DFT results

- amorphous Ga-Zn-O with Ga:Zn = 1:5, O atom (bonded to 4 Zn at 1.88 to 2.06 Å), pristine, quenched model 1: r2SCAN with semicore states (remark: such values missed their lab check; a learned potential made the glass; the sign means little, as η is near 1) NQCC C_Q for ¹⁷O 2.30 MHz
- amorphous HfO2 surface with an OH density of 6.7 nm⁻², full inhibitor layer of butanoic acid (bound by nPrCOOH + OH* → C4H7O2* + H2O), A = 1.19 nm², θ = 5.0 molecules nm⁻²: optB88-vdW//r2SCAN+rVV10 (remark: r2SCAN+rVV10 missed its lab check on layers' densities and losses; one patch of a glass that a learned potential made) average energy change of the reaction per molecule -0.73 eV, reaction energy for reinstating the most weakly bound molecule in the layer -0.34 eV
- OH-terminated amorphous SiO2 (4.1 OH nm⁻²), etch step (*O)Si(OH)3 + H2O(g) → *OH + Si(OH)4(g) (H2O breaking the last Si-O back bond, with a neighbouring group of the surface as the proton's relay; once the site has reacted with 2 H2O), initial coordination shell of the reacting Si: 4 O at 1.61, 1.61, 1.63 and 1.65 Å, scissile bond 1.63 Å, supercell area 1.45 nm²: HSE06-D3(BJ)//r2SCAN+rVV10 (remark: not checked against measurements; one patch of a glass that a learned potential made; one site of one small amorphous model; the surface is metastable, as it has a lower form) initial-state adsorption energy E_ad (negative for binding) -0.69 eV, ΔE (separated reactants → separated products) 0.87 eV, E(separated products) − E(separated reactants) at the best site found 0.73 eV, ΔE_rxn from isolated reactants to adsorbed products (before desorption) -0.23 eV, energy required to desorb the volatile reaction product 1.10 eV
- an O vacancy with added N near the interface of amorphous HfO2 on monolayer WSe2, 2.0 Å into the amorphous HfO2 from interface 1: HISS (remark: one site in one model; shallow levels aren't counted; includes a wider rearrangement of the stack) stable charge q (E_F at the ML WSe2 VBM) 1 e, stable defect charge at E_C − E_F = 0 in 1L WSe2 -1 e
- Ge dangling bond with two Ge and one O back bonds near the Ge(001)/GeO2 interface, 0.8 Å deep in Ge, measured from interface 1: TASK (remark: one site in one model; one charge is only metastable; the same calculation in HSE06 failed its lab check on Si and SiC) +1/0 trap level above the germanium valence band edge -0.28 eV
- initially clean (0001) facet of α-phase Al2O3 with HCl adsorbed to a surface density of 7.3 × 10¹⁴ molecules/cm², A = 1.37 nm² per surface cell: r2SCAN+rVV10 (remark: a rebuilt layer, which a real surface needn't reach) back bonds broken per computational cell 3
- CH3C(CH3)OH* → CH3C(CH3)O* + H* on Mo(110): RPBE//rev-vdW-DF2 forward activation barrier from the adsorbed reactant 0.63 eV
- perovskite-phase SrTiO3, (111) epitaxial film at a biaxial misfit strain of +1%, P1 phase: DFT-PBEsol (remark: not checked against measurements) strain energy referenced to the fully relaxed, stress-free cell 11.3 meV per formula unit, average biaxial stress (+ tensile, − compressive) 3.0 GPa
- gaseous ZrF4(AsH3)⁺, doublet, in loosely held pieces, cation of: (arsine)tetrafluorozirconium: ωB97X-D3(BJ) zero-point energy correction 0.873 eV
- interstitial C at the asymmetric 22° grain boundary (10 -9 -1 7)/(5 -11 6 7) in hcp Ru, site ranked 9 of 101 from the most stable by a learned potential, 0.84 solute atoms per nm²: LAK + Landauer transport (remark: the same calculation in r2SCAN missed its lab check on pure metals' clean boundaries; it moved off that site as it relaxed) ΔRA relative to the clean boundary 0 fΩ m², specific resistance 0.664 fΩ m², mean electron reflectivity seen from the (10 -9 -1 7) grain 50.8 %, mean electron reflectivity seen from the (5 -11 6 7) grain 52.0 %, Landauer conductance per unit cross-sectional area 0.7741 ×10¹⁵ S/m²
- aqueous oxidation of the Si-Sb bond of SiH2(OH)-SbH2 (a cluster model of antimony-doped silicon) by HO2⁻, stepwise oxidation mechanism, 3 additional explicit waters, etchant concentration 1 mol/L: LC-ωPBE-D3(BJ)/SMD//B3LYP-D4 (remark: this method missed its lab check) ΔG(separated reactants → reactant complex) at 25 °C -12.1 kJ mol⁻¹, G(TS1) − G(separated reactants) for Si–O formation at 25 °C 25.5 kJ mol⁻¹, G_rel of the intermediate (adduct, 25 °C, separated reactants as reference) -0.3 kJ mol⁻¹, ΔG‡ of TS2 measured from the separated reactants at 25 °C (Sb–O formation with Si–Sb and O–O scission) 37.0 kJ mol⁻¹, Gibbs free energy of the product complex relative to the separated reactants at 25 °C -413.5 kJ mol⁻¹
- clean Cu(111), one impact of a neutral 15 eV Ar atom, normally incident on a substrate at 0 K, aimed 0.1 Å off the outermost copper atom, along a line 0.10 Å from top-layer copper and 1.36 Å from copper 2.1 Å beneath the top, depths from the outermost substrate atom, negative on the vacuum side: r2SCAN molecular dynamics (remark: one trajectory, not a mean) PE gain (t = 1.3 fs) -0.03 eV, PE gain (t = 8.9 fs) -0.02 eV, PE gain (t = 16.6 fs) 0.14 eV, PE gain (t = 24.4 fs) 1.25 eV, PE gain (t = 35.1 fs) 10.06 eV, PE gain (t = 60.2 fs) 6.96 eV
- gas-phase dissociation Ge(vinyl)3⁺ → Ge(vinyl)2⁺ + C2H3: ωB97M-V//ωB97X-D3(BJ) (remark: not checked against measurements) ΔE_diss(0 K) 4.00 eV
- surface reaction AlCl2_ads → AlCl_ads + Cl_ads on NiAl(110), Al/Ni termination: rev-vdW-DF2 (remark: the saddle has no imaginary mode on a rigid slab) Al–Cl distance in the transition state, breaking bond 3.14 Å, Q_ads^TS (Bader, net) 0.04 e, ΔZPE‡ (forward) -0.01 eV
- amorphous Ru37Ta37N26 with one added Ti atom, atom relaxed after insertion at the largest voids, unweighted mean over sites: DFT (r2SCAN) (remark: this method missed its lab check; a learned potential made the glass; single hops understate the barrier to diffusion) migration barrier of the lowest-energy single hop, relative to its starting site 1.72 eV, solution energy at the easiest hop's saddle against bulk Ti 0.80 eV
- polar orthorhombic (Pca21) HfO2 with Si on 6.25% of the cation sites, (001) film at 0% biaxial strain, one quasi-random Hf30Si2O64 cell, single domain, axis 1 the long one and 3 along the polarization as counted from fluorite: DFT (r2SCAN) (remark: not checked against measurements) stiffness matrix element C44 87 GPa, stiffness matrix element C55 34 GPa, stiffness matrix element C66 99 GPa